With r²SCAN, we obtain for U2Ru12Si7 [P-6] a maximum magnetic moment on an individual atom of 1.73 μB, a saturation magnetization of 0.00 T, an absolute DOS spin polarization at EF of 0.00 % and an energy gain of the FM state over the most stable alternative spin configuration of -12 meV per magnetic atom.
With r²SCAN, we obtain for Co5Ni4 [I4/mmm] a maximum magnetic moment on an individual atom of 1.97 μB, a saturation magnetization of 1.44 T, an absolute DOS spin polarization at EF of 70 % and an energy gain of the FM state over the most stable alternative spin configuration of 110 meV per magnetic atom.
Calculations on CuFeIrS4 [Imma] with r²SCAN yield a maximum magnetic moment on an individual atom of 1.98 μB, a saturation magnetization of 0.00 T, an absolute DOS spin polarization at EF of 0.00 % and an energy gain of the FM state over the most stable alternative spin configuration of -5 meV per magnetic atom.
With HSE06, we obtain for ZnCoSi2O6 [C2/c] (remark: the magnetic order is undecided) a maximum magnetic moment on an individual atom of 2.62 μB, a saturation magnetization of 0.00 T and an energy gain of the FM state over the most stable alternative spin configuration of -1 meV per magnetic atom.
With PBE0, we obtain for FeAl8Si7O28 [P1] (remark: the magnetic order is undecided) a maximum magnetic moment on an individual atom of 3.09 μB and a saturation magnetization of 0.10 T.
With r²SCAN, we obtain for YRuO4 [Pc] a maximum magnetic moment on an individual atom of 1.33 μB, a saturation magnetization of 0.00 T and an energy gain of the FM state over the most stable alternative spin configuration of -129 meV per magnetic atom.
With r²SCAN+rVV10, we obtain for AuIn16Ge16Te47 [Cm] (remark: the magnetic order is undecided) a maximum magnetic moment on an individual atom of 0.08 μB and a saturation magnetization of 0.00 T.
Calculations on ReSb7As24Te48 [Cm] with r²SCAN+rVV10 (remark: the magnetic order is undecided) yield a maximum magnetic moment on an individual atom of 1.10 μB, a saturation magnetization of 0.01 T and an energy gain of the FM state over the most stable alternative spin configuration of 0.0 meV per magnetic atom.